We ran DFT-PBEsol on Mn2Fe3Al4 in P-3m1 and found that its S-wave velocity of the polycrystalline material is 3.434 km/s and its Debye temperature ΘD from the average sound velocity is 501.6 K.
When Mo3Fe2 in P4/mmm is calculated with SevenNet-l3i5 (machine-learned potential), the Hill shear modulus is 47.12 GPa, the isotropic Young's modulus in the Voigt–Reuss–Hill (VRH) scheme is 131.3 GPa, the C11 is 235.8 GPa, the C12 is 182.0 GPa, the C13 is 190.6 GPa and the C33 is 244.2 GPa.